Crystal & Symmetry & System & Method & Remark & Result \\
\hline
Bi₂TeSe₂ & #12 & sheet, 1-layer-thick film & PBE+D3(BJ) & - & mean distance to the nearest neighbour 2.929 Å; height between the outermost atoms 7.423 Å; lattice constant a 4.190 Å; lattice constant b 7.250 Å \\
In2GaP2As & Imm2 & (010) surface, 6.2 Å film & DFT-PBE & - & mean distance to the nearest neighbour 2.517 Å; distance between the film's outermost nuclei 4.663 Å; shortest distance between two atoms 2.419 Å \\
TiTaCo₂Si₂ (100) & #31 & 5.5 Å thick film & DFT-PBEsol & - & mean distance to the nearest neighbour 2.353 Å; distance between the film's outermost nuclei 3.968 Å; shortest distance between two atoms 2.255 Å \\
Mn₂Sb (100) & #129 & 9.7 Å thick film & DFT-PBEsol & not the ground state & mean distance to the nearest neighbour 2.590 Å; distance between the film's outermost nuclei 8.252 Å; shortest distance between two atoms 2.520 Å \\
AlBN₂ (112̄0) & #156 & 8.6 Å thick film & DFT-PBEsol & - & mean distance to the nearest neighbour 1.593 Å; distance between the film's outermost nuclei 7.455 Å; shortest distance between two atoms 1.441 Å \\
NbRu₂Al (110) & #123 & 11.0 Å thick film & DFT-PBE & - & mean distance to the nearest neighbour 2.611 Å; distance between the film's outermost nuclei 8.965 Å; shortest distance between two atoms 2.522 Å \\
ZrSSe & #164 & sheet, 2 layers thick & PBE+D3(BJ) & - & mean distance to the nearest neighbour 2.602 Å; height between the outermost atoms 8.976 Å; mean spacing of the layers 6.003 Å \\
PbCa₂F₆ (101̄0) & #164 & 13.7 Å thick film & DFT-PBEsol & - & mean distance to the nearest neighbour 2.296 Å; distance between the film's outermost nuclei 12.81 Å; shortest distance between two atoms 2.097 Å \\
YN & - & (001) film, about 15 Å thick, with Ti for the outermost Y & DFT-PBEsol & - & mean distance to the nearest neighbour 2.169 Å; height between the outermost atoms 11.66 Å; distance from a replaced site to the nearest atom of the rest of the film 1.891 Å \\
Ti₂AlC MAX phase (101̄0) & #194 & 10.6 Å thick film & DFT-PBE & - & mean distance to the nearest neighbour 2.257 Å; distance between the film's outermost nuclei 9.266 Å; shortest distance between two atoms 2.039 Å \\
Ni₂GeSi & - & (100) film, ca. 9 Å thick, outermost germanium exchanged for tin & DFT (LDA) & - & mean distance to the nearest neighbour 2.311 Å; height between the outermost atoms 8.671 Å; distance from a replaced site to the nearest atom of the rest of the film 2.535 Å \\
Sc2InN3 & Immm & (010) surface, 6.8 Å film & DFT-PBEsol & - & mean distance to the nearest neighbour 2.219 Å; distance between the film's outermost nuclei 4.569 Å; shortest distance between two atoms 2.177 Å \\
moncheite (PtTe₂) & - & (101̄0) facet, 7.0 Å thick film & DFT-PBE & - & mean distance to the nearest neighbour 2.669 Å; distance between the film's outermost nuclei 5.411 Å; shortest distance between two atoms 2.668 Å \\
Sn₃Te₂Se₄ & - & sheet & DFT-r2SCAN & - & mean distance to the nearest neighbour 2.757 Å; height between the outermost atoms 3.567 Å; lattice constant a 3.947 Å; lattice constant b 20.39 Å; mean distance from Te to its 3 nearest neighbours 2.924 Å \\
CoNi2Si6 & I4/mmm & (100) surface, 3.8 Å film & DFT-PBEsol & - & mean distance to the nearest neighbour 2.282 Å; distance between the film's outermost nuclei 2.042 Å; shortest distance between two atoms 2.260 Å \\
Al₂NP (112̄0) & #160 & 3.4 Å thick film & DFT-PBEsol & - & mean distance to the nearest neighbour 1.927 Å; distance between the film's outermost nuclei 2.658 Å; shortest distance between two atoms 1.802 Å \\
MgCuO₂ (001) & #141 & 9.1 Å thick film & DFT (LDA) & - & mean distance to the nearest neighbour 2.001 Å; distance between the film's outermost nuclei 6.897 Å; shortest distance between two atoms 2.000 Å \\
NaCO2 & P21/c & (001) surface, 15.6 Å film & DFT-r2SCAN & - & mean distance to the nearest neighbour 1.519 Å; distance between the film's outermost nuclei 14.11 Å; shortest distance between two atoms 1.232 Å \\
Co₂HfSi₂ (100) & #139 & 7.4 Å thick film & DFT-PBEsol & - & mean distance to the nearest neighbour 2.322 Å; distance between the film's outermost nuclei 5.882 Å; shortest distance between two atoms 2.184 Å \\
orthorhombic NiGe & Pnma & (001) surface, 8.6 Å film & DFT-PBEsol & - & mean distance to the nearest neighbour 2.334 Å; distance between the film's outermost nuclei 7.426 Å; shortest distance between two atoms 2.325 Å \\
Ga₃InN₄ (010) & #8 & 5.0 Å thick film & DFT-PBE & - & mean distance to the nearest neighbour 1.927 Å; distance between the film's outermost nuclei 3.567 Å; shortest distance between two atoms 1.862 Å \\
CSi₃ (112̄0) & #160 & 3.4 Å thick film & DFT-PBE & - & mean distance to the nearest neighbour 1.919 Å; distance between the film's outermost nuclei 2.746 Å; shortest distance between two atoms 1.776 Å \\
SrAl₂Si₂ (112̄0) & #164 & 6.3 Å thick film & DFT-PBEsol & - & mean distance to the nearest neighbour 2.606 Å; distance between the film's outermost nuclei 4.493 Å; shortest distance between two atoms 2.450 Å \\
PdSi & - & (001) film, ca. 12 Å thick, outermost silicon exchanged for germanium & DFT-PBEsol & - & mean distance to the nearest neighbour 2.421 Å; height between the outermost atoms 11.37 Å; distance from a replaced site to the nearest atom of the rest of the film 2.518 Å \\
lautite (CuAsS) & #62 & (010) facet, 3.8 Å thick film & DFT-PBE & - & mean distance to the nearest neighbour 2.230 Å; distance between the film's outermost nuclei 2.156 Å; shortest distance between two atoms 2.205 Å \\
zinc-blende GaBi (110) & #216 & 9.1 Å thick film & DFT-PBE & - & mean distance to the nearest neighbour 2.779 Å; distance between the film's outermost nuclei 7.459 Å; shortest distance between two atoms 2.770 Å \\
ZrSeTe & #156 & sheet, 2 layers thick & PBE+D3(BJ) & - & mean distance to the nearest neighbour 2.753 Å; height between the outermost atoms 9.788 Å; mean spacing of the layers 6.364 Å \\
Bi₂SSe₂ & #166 & sheet, 1-layer-thick film & PBE+D3(BJ) & - & mean distance to the nearest neighbour 2.873 Å; height between the outermost atoms 6.858 Å; lattice constant a 4.073 Å \\
Re₃N (112̄0) & #187 & 4.2 Å thick film & DFT-PBEsol & - & mean distance to the nearest neighbour 2.127 Å; distance between the film's outermost nuclei 2.709 Å; shortest distance between two atoms 1.960 Å \\
Ba2BiSb2 & Immm & (001) surface, 5.0 Å film & DFT-PBEsol & - & mean distance to the nearest neighbour 3.306 Å; distance between the film's outermost nuclei 3.826 Å; shortest distance between two atoms 3.203 Å \\
B2 ScAg & Pm-3m & (110) surface, 14.4 Å film & DFT-PBEsol & - & mean distance to the nearest neighbour 2.852 Å; distance between the film's outermost nuclei 12.01 Å; shortest distance between two atoms 2.809 Å \\
β-SrSi2 & I41/amd & (100) surface, 8.8 Å film & DFT-PBEsol & - & mean distance to the nearest neighbour 2.586 Å; distance between the film's outermost nuclei 6.500 Å; shortest distance between two atoms 2.324 Å \\